Simulation summary

amorphous Si3N4 with 4.3 NH2 and 4.3 NH per nm², reaction Mo(CO)6 → MoC6O6(NH2)* (in which the surface's Si-N bond parts, with what it took from the surface in brackets) at a full inhibitor layer of trichloro(propyl)silane (bound by Si(nPr)Cl3 + H* → SiC3H7Cl2* + HCl; 2.6 per nm²), 1.16 nm² cell, gas at 10 Pa by transition-state theory on r2SCAN+rVV10 (remark: not checked against measurements; a higher saddle may lie on the way; an unconfirmed saddle; its edge-sharing tetrahedra may be unusually reactive; one patch of a glass that a learned potential made; the slab has a lower form; with estimated vibrations) => log10 of the frequency factor for reaction of the adsorbed molecule in s⁻¹ at 250 °C 12.2, lg(k/s⁻¹) for the reaction starting from the adsorbed state, 250 °C -19.0
clean Ru(0001), reaction Ti(NMe2)4 → Ti(NMe2)3* + NMe2* (Ti(NMe2)4 = tetrakis(dimethylamido)titanium) at a full inhibitor layer of (dimethylamino)trimethylsilane (bound by SiMe3(NMe2) → SiC5H14N* + ½ H2; 1.9 per nm²), supercell area 1.57 nm², p$_{gas}$ = 10 Pa by transition-state theory on r2SCAN+rVV10 (remark: not checked against measurements; from a constrained structure, not a true saddle; the inhibitors move aside, over an unknown barrier; the top may be a constrained point on the way into the layer; with estimated vibrations) => log10 of the frequency factor for reaction of the adsorbed molecule in s⁻¹ at 250 °C 8.5, lg(k/s⁻¹) for the reaction starting from the adsorbed state, 250 °C -0.7
a-Al$_2$O$_3$ slab with 7.2 surface OH per nm², reaction MoCp2H2 → MoH(C5H5)2* + H* (MoCp2H2 = bis(cyclopentadienyl)dihydridomolybdenum), supercell area 1.11 nm², p$_{gas}$ = 10 Pa by transition-state theory on r2SCAN+rVV10 (remark: this method missed its lab check on sticking probabilities; one patch of a glass that a learned potential made; the slab has a lower form; with estimated vibrations) => log10 of the frequency factor for reaction of the adsorbed molecule in s⁻¹ at 250 °C 12.6, lg(k/s⁻¹) for the reaction starting from the adsorbed state, 250 °C -6.3
amorphous HfO2 with 6.7 OH per nm², reaction AlMe2(OiPr) → AlMe(OiPr)* + Me* (AlMe2(OiPr) = isopropoxodimethylaluminium), 1.19 nm² cell, gas at 10 Pa by transition-state theory on r2SCAN+rVV10 (remark: this method missed its lab check on sticking probabilities; includes a rearrangement of the surface; one patch of a glass that a learned potential made; with estimated vibrations) => log10 of the frequency factor for reaction of the adsorbed molecule in s⁻¹ at 250 °C 12.8, lg(k/s⁻¹) for the reaction starting from the adsorbed state, 250 °C 6.0
clean Mo(110), reaction [C2H5O]* + Hf(NMe2)4 → NMe2* + [C2H5O]Hf(NMe2)3 (Hf(NMe2)4 = tetrakis(dimethylamido)hafnium) at a full inhibitor layer of ethanol (bound by EtOH → C2H5O* + ½ H2; 5.9 per nm²), supercell area 1.54 nm², p$_{gas}$ = 10 Pa by transition-state theory on r2SCAN+rVV10 (remark: not checked against measurements; an unconfirmed saddle; with estimated vibrations) => log10 of the frequency factor for reaction of the adsorbed molecule in s⁻¹ at 250 °C 9.1, lg(k/s⁻¹) for the reaction starting from the adsorbed state, 250 °C -9.4
H/Si(100)-(2×1) at one H per dimer atom, reaction Si-H* + MoCp2H2 → Si-MoH(C5H5)2* + H2 (MoCp2H2 = bis(cyclopentadienyl)dihydridomolybdenum), supercell area 1.18 nm², p$_{gas}$ = 10 Pa by transition-state theory on r2SCAN+rVV10 (remark: this method missed its lab check on sticking probabilities; with estimated vibrations) => log10 of the frequency factor for reaction of the adsorbed molecule in s⁻¹ at 250 °C 12.3, lg(k/s⁻¹) for the reaction starting from the adsorbed state, 250 °C -3.1
clean TiN(100) surface, reaction Ru(dmbd)(CO)3 → Ru(dmbd)(CO)2* + CO* (Ru(dmbd)(CO)3 = tricarbonyl(2,3-dimethylbutadiene)ruthenium) at a full inhibitor layer of butylphosphonic acid (bound by BuPO3H2 → PC4H10O3* + ½ H2; 5.6 per nm²), supercell area 1.78 nm², p$_{gas}$ = 10 Pa by transition-state theory on r2SCAN+rVV10 (remark: not checked against measurements; a surface atom is drawn up, over an unknown barrier; from a constrained structure, not a true saddle; its electronic state is in doubt; with estimated vibrations) => log10 of the frequency factor for reaction of the adsorbed molecule in s⁻¹ at 250 °C 11.8, lg(k/s⁻¹) for the reaction starting from the adsorbed state, 250 °C -91.7
clean W(110), reaction Hf(NMe2)4 → Hf(NMe2)3* + NMe2* (Hf(NMe2)4 = tetrakis(dimethylamido)hafnium) at a full inhibitor layer of 3-hexyne (bound by hexyne → C6H9* + ½ H2; 3.4 per nm²), supercell area 1.48 nm², p$_{gas}$ = 10 Pa by transition-state theory on r2SCAN+rVV10 (remark: not checked against measurements; from a constrained structure, not a true saddle; with estimated vibrations) => log10 of the frequency factor for reaction of the adsorbed molecule in s⁻¹ at 250 °C 8.2, lg(k/s⁻¹) for the reaction starting from the adsorbed state, 250 °C -25.7